First-principles data

amorphous InGaZnO₄ (a-InGaZnO₄), O atom (bonded to 1 Ga and 2 Zn; 3.73 Å from the defect) at interstitial H (charge +1; as a hydroxyl; nearest metals Ga at 2.4 Å, Zn at 2.6 Å, Ga at 2.6 Å, Ga at 3.1 Å and Zn at 3.1 Å) by HSE06 on r2SCAN geometries (remark: such values missed their lab check; a learned potential made the glass) => NQCC C_Q for ¹⁷O 4.82 MHz